Simulation summary

Calculations on the complex formed by O incorporated on the P sublattice and interstitial H in 3C-gallium phosphide (charge 0, atom: P with 4 Ga at 2.33 to 2.35 Å, 3.1 Å from the defect) with DFT (r2SCAN) yield a ground-state Bader charge of P of -0.80 e and a Bader charge difference Δq of P (defective minus pristine crystal) of 0.00 e. With DFT (r2SCAN), we obtain for N on P's site next to O on P's site in zinc-blende InP [F-43m] (charge -1) a q_Bader(P) for one atom 5.6 Å from the defect center of -0.84 e, a q_Bader(P) for one atom 6.1 Å from the defect center of -0.83 e and a q_Bader(P) for one atom 6.4 Å from the defect center of -0.83 e.